Simulation summary

compound, space group, method, result
Ba3LaTi2O9, No. 164, r2SCAN, Ti 3d orbital occupancy per atom 2.0; occupied Ti 3d band center relative to the Fermi level -2.72 eV; O 2p orbital occupancy per atom 5.0; occupied O 2p band center relative to the Fermi level -1.77 eV
ordered Ge0.0625Si0.9375, No. 1, r2SCAN, Ge 4s orbital occupancy per atom 1.3; centre of gravity of the occupied Ge 4s states with respect to the top of the valence band -9.28 eV; Ge 4p orbital occupancy per atom 2.8; centre of gravity of the occupied Ge 4p states with respect to the top of the valence band -3.51 eV; Si 3p orbital occupancy per atom 2.8; centre of gravity of the occupied Si 3p states with respect to the top of the valence band -3.68 eV
VMn2Ru, No. 216, r2SCAN, V 3d orbital occupancy per atom 3.9; occupied V 3d band center relative to the Fermi level -2.33 eV; Mn 3d orbital occupancy per atom 5.6; occupied Mn 3d band center relative to the Fermi level -3.27 eV; Ru 4d orbital occupancy per atom 7.5; occupied Ru 4d band center relative to the Fermi level -3.00 eV
K2NpW3O12, No. 166, r²SCAN+U, K 3p orbital occupancy per atom 6.0; centre of gravity of the occupied K 3p states with respect to the top of the valence band -13.24 eV; Np 6d orbital occupancy per atom 1.4; centre of gravity of the occupied Np 6d states with respect to the top of the valence band -3.89 eV; Np 5f orbital occupancy per atom 3.7; centre of gravity of the occupied Np 5f states with respect to the top of the valence band -0.71 eV
MoCr2MnAl2, No. 99, r2SCAN, Al 3p orbital occupancy per atom 2.3; occupied Al 3p band center relative to the Fermi level -3.55 eV
Pd2Pt6B, No. 225, r2SCAN, Pd 4d orbital occupancy per atom 9.2; occupied Pd 4d band center relative to the Fermi level -2.36 eV; Pt 5d orbital occupancy per atom 8.9; occupied Pt 5d band center relative to the Fermi level -3.23 eV; B 2p orbital occupancy per atom 2.5; occupied B 2p band center relative to the Fermi level -5.98 eV
Tl2AgScCl6, R-3, r²SCAN+rVV10, Cl 3p orbital occupancy per atom 5.5; centre of gravity of the occupied Cl 3p states with respect to the top of the valence band -2.31 eV
GdCrOSe2, C2/m, r2SCAN, O 2p orbital occupancy per atom 4.9; occupied O 2p band center relative to the Fermi level -4.86 eV; Se 4p orbital occupancy per atom 4.6; occupied Se 4p band center relative to the Fermi level -3.53 eV
Fr2VS2, Ibam, r²SCAN+rVV10, V 3d orbital occupancy per atom 3.8; centre of gravity of the occupied V 3d states with respect to the top of the valence band -1.58 eV; S 3p orbital occupancy per atom 5.1; centre of gravity of the occupied S 3p states with respect to the top of the valence band -3.72 eV
PbCN2, No. 62, r²SCAN+rVV10, N 2p orbital occupancy per atom 3.9; centre of gravity of the occupied N 2p states with respect to the top of the valence band -3.62 eV
Ca6ThTe8, No. 225, r²SCAN+rVV10, Th 6d orbital occupancy per atom 2.4; Th 5f orbital occupancy per atom 0.6; centre of gravity of the occupied Th 5f states with respect to the top of the valence band -0.82 eV; Te 5s orbital occupancy per atom 1.8; centre of gravity of the occupied Te 5s states with respect to the top of the valence band -9.96 eV; Te 5p orbital occupancy per atom 5.1
Ag3SnF8, No. 21, r2SCAN, Ag 4d orbital occupancy per atom 9.7; occupied Ag 4d band center relative to the Fermi level -1.84 eV; Sn 5s orbital occupancy per atom 0.5; occupied Sn 5s band center relative to the Fermi level -8.06 eV; Sn 5p orbital occupancy per atom 0.7; occupied Sn 5p band center relative to the Fermi level -5.85 eV